According to PBEsol (partly with r2SCAN force constants) + T-matrix and Boltzmann transport, La at the C position (LaC) in 4H-SiC (polytype 4H, h site of the C sublattice, charge q = -1, relaxed geometry with off-site La, free-carrier scattering omitted, defect density 1e20/cm³) (remark: the same calculation in r2SCAN missed its lab check on dopants that give free carriers; from a small supercell, whose images affect the defect strongly) has an avg. phonon-defect scattering rate (ΔM only, f = 2 THz) of 2.4 ns⁻¹, an avg. phonon-defect scattering rate (ΔM only, f = 3 THz) of 23 ns⁻¹, an avg. phonon-defect scattering rate (ΔM only, f = 4 THz) of 260 ns⁻¹, an avg. phonon-defect scattering rate (ΔM only, f = 6 THz) of 160 ns⁻¹, an avg. phonon-defect scattering rate (ΔM only, f = 8 THz) of 67 ns⁻¹ and an avg. phonon-defect scattering rate (ΔM only, f = 12 THz) of 85 ns⁻¹.